DFT results

Calculations on Zr2CrRh (space group Cmmm) with DFT (r2SCAN) yield a net magnetic moment μ of 0.32 μ_B/atom.
With SOGGA, we obtain for TaCo (space group Pm-3m) (-3% (001) biaxial strain, out-of-plane dimension fixed) (remark: not the ground state) a net magnetic moment μ of 0.00 μ_B/atom.
With hybrid DFT (HSE06), we obtain for Gd2ScO2 (space group I4/mmm) a net magnetic moment μ of 3.19 μ_B/atom.
Calculations on BaMnSb2 (space group P4/nmm) with EV93 yield a net magnetic moment μ of 0.00 μ_B/atom.
With hybrid DFT (HSE06), we obtain for Mg2LaSmCu4 (space group P-6m2) a net magnetic moment μ of 0.77 μ_B/atom.
With hybrid DFT (HSE06), we obtain for Y2IrCo3 (space group R-3m) a net magnetic moment μ of 0.73 μ_B/atom.
With hybrid DFT (HSE06), we obtain for Ba2CoLiN (space group P4/mmm) (lattice fixed to that of Ba2CoAgN) a net magnetic moment μ of 0.05 μ_B/atom.
With DFT (r2SCAN), we obtain for Zr4Cr3C2N5 (space group R3m) a net magnetic moment μ of 0.55 μ_B/atom.
Calculations on WIrCo2 (space group Cmcm) (+1.6% (010) biaxial strain, out-of-plane dimension fixed) with DFT (r2SCAN) yield a net magnetic moment μ of 0.42 μ_B/atom.
With DFT (PBEsol), we obtain for CaGd2Zn6 (space group P6/mmm) a net magnetic moment μ of 1.63 μ_B/atom.
Calculations on Sr8Ir4CoPt3 (space group R3m) with rVV10 yield a net magnetic moment μ of 0.14 μ_B/atom.
With optB86b-vdW, we obtain for Fe5Ir (space group Amm2) (remark: doubtful) a net magnetic moment μ of 0.00 μ_B/atom.